{"compound": "F-terminated α-Al2O3(0001) (10.2 F/nm²)", "system": "reaction Al* + 3 F* + PMe3(g) → Al vacancy + AlF3(PMe3)(g) at a top Al atom (originally bonded to 3 F and 3 O), with surface reconstruction, 1.37 nm² surface cell", "method": "HSE06-D3(BJ)//r²SCAN+rVV10", "remark": "not checked against measurements; the starting site has a lower form; the surface has many rebuilt forms, and lower ones may exist", "overall reaction energy per atom removed [eV]": 2.87}
{"compound": "β-ZrF4 (100) facet", "system": "reaction Zr* + 4 F* + 4 C2H6(g) → Zr vacancy + Zr(C2H5)4(g) + 4 HF(g) at a top Zr atom (originally bonded to 6 F), surface area of 1.54 nm² per cell", "method": "ωB97M-V//r²SCAN+rVV10", "remark": "r2SCAN+rVV10 missed its lab check on which materials etch", "overall reaction energy per atom removed [eV]": 13.68}
{"compound": "ScF3 (bulk)", "space_group": "Pm-3m", "system": "etch reaction ScF3(s) + 3 CH4(g) → Sc(CH3)3(g) + 3 HF(g)", "method": "RPBE//r²SCAN+rVV10", "remark": "only r2SCAN+rVV10 has a lab check's verdict", "overall reaction energy per atom removed [eV]": 10.40}
{"compound": "α-AlF3(01-12), 5c site", "system": "reaction Al* + 3 F* + 3 H(Me2amd)(g) → Al vacancy + Al(Me2amd)3(g) + 3 HF(g) (Me2amd = N,N'-dimethylacetamidinate) at a top Al atom (originally bonded to 5 F), surface area of 1.92 nm² per cell", "method": "RPBE//r²SCAN+rVV10", "remark": "r2SCAN+rVV10 missed its lab check on which materials etch", "overall reaction energy per atom removed [eV]": 4.79}
{"compound": "clean m-HfO2(-111)", "system": "reaction Hf* + 4 CH3COOH(g) → Hf vacancy holding 4 H + Hf(CH3COO)4(g) at a top Hf atom (originally bonded to 6 O), surface area of 1.31 nm² per cell", "method": "ωB97M-V//r²SCAN+rVV10", "remark": "r2SCAN+rVV10 missed its lab check on which materials etch; the last uptake includes an O atom's return to its site", "overall reaction energy per atom removed [eV]": -2.09}
{"compound": "ZnF2(110)", "system": "reaction Zn* + 2 F* + 2 Al(CH3)3(g) → Zn vacancy + Zn(CH3)2(g) + 2 AlF(CH3)2(g) at a top Zn atom (originally bonded to 5 F), surface area of 1.65 nm² per cell", "method": "RPBE//r²SCAN+rVV10", "remark": "r2SCAN+rVV10 missed its lab check on which materials etch", "overall reaction energy per atom removed [eV]": -0.60}
{"compound": "β-ZrF4 (100) facet", "system": "reaction Zr* + 4 F* + CO(g) → Zr vacancy + ZrF4(CO)(g) at a top Zr atom (originally bonded to 6 F), surface area of 1.54 nm² per cell", "method": "ωB97M-V//r²SCAN+rVV10", "remark": "not checked against measurements", "overall reaction energy per atom removed [eV]": 3.19}
{"compound": "amorphous HfO2 with 6.7 F/nm²", "system": "reaction Hf* + 4 F* + Ga(NMe2)3(g) → Hf vacancy + HfF3(NMe2)(g) + GaF(NMe2)2(g) at a top Hf atom (originally bonded to 5 F and 1 O), surface area of 1.19 nm² per cell", "method": "ωB97M-V//r²SCAN+rVV10", "remark": "r2SCAN+rVV10 missed its lab check on which materials etch; one patch of a glass that a learned potential made; the surface is metastable, as it has a lower form", "overall reaction energy per atom removed [eV]": 4.89}
{"compound": "fluorinated (111) surface of cubic bixbyite In2O3, 3.4 F atoms/nm²", "system": "reaction In* + 3 F* + 3 H2(g) → In vacancy + InH3(g) + 3 HF(g) at a top In atom (originally bonded to 3 O and 3 F), surface area of 1.78 nm² per cell", "method": "rev-vdW-DF2//r²SCAN+rVV10", "remark": "r2SCAN+rVV10 missed its lab check on which materials etch", "overall reaction energy per atom removed [eV]": 6.80}
{"compound": "SnF4(001)", "system": "reaction Sn* + 4 F* + Hhfac(g) → Sn vacancy + SnF3(hfac)(g) + HF(g) at a top Sn atom (originally bonded to 6 F), 1.65 nm² cell", "method": "RPBE//r²SCAN+rVV10", "remark": "r2SCAN+rVV10 missed its lab check on which materials etch", "overall reaction energy per atom removed [eV]": 1.60}
{"compound": "fluorinated wurtzite ZnO(10-10) with 11.9 F/nm²", "system": "reaction Zn* + 2 F* + 2 CH3COOH(g) → Zn vacancy + Zn(CH3COO)2(g) + 2 HF(g) at a top Zn atom (originally bonded to 4 F and 1 O), surface area of 1.34 nm² per cell", "method": "ωB97M-V//r²SCAN+rVV10", "remark": "r2SCAN+rVV10 missed its lab check on which materials etch; the surface is metastable, as it has a lower form", "overall reaction energy per atom removed [eV]": 2.12}
{"compound": "HfF4 (bulk)", "space_group": "C2/c", "system": "etch reaction HfF4(s) + HI(g) → HfF3I(g) + HF(g)", "method": "ωB97M-V//r²SCAN+rVV10", "remark": "only r2SCAN+rVV10 has a lab check's verdict", "overall reaction energy per atom removed [eV]": 3.09}
{"compound": "InF3(01-12)", "system": "reaction In* + 3 F* + HCOOH(g) → In vacancy + InF2(HCOO)(g) + HF(g) at a top In atom (originally bonded to 6 F), surface area of 1.17 nm² per cell", "method": "ωB97M-V//r²SCAN+rVV10", "remark": "r2SCAN+rVV10 missed its lab check on which materials etch", "overall reaction energy per atom removed [eV]": 4.27}
{"compound": "bulk MgCl2", "space_group": "R-3m", "system": "etch reaction MgCl2(s) + 2 H2(g) → MgH2(g) + 2 HCl(g)", "method": "rev-vdW-DF2//r²SCAN+rVV10", "remark": "only r2SCAN+rVV10 has a lab check's verdict", "overall reaction energy per atom removed [eV]": 6.05}
{"compound": "NiCl2(10-14)", "system": "reaction Ni* + 2 Cl* + 2 PF3(g) → Ni vacancy + NiCl2(PF3)2(g) at a top Ni atom (originally bonded to 5 Cl), 1.44 nm² cell", "method": "HSE06-D3(BJ)//r²SCAN+rVV10", "remark": "not checked against measurements", "overall reaction energy per atom removed [eV]": 1.90}